First-principles data

Task: estimate the r2SCAN+rVV10 result for Tl4ZrS4 (P-1, No. 2).
Answer: valence-band separation Ev1 − Ev2 0.01 eV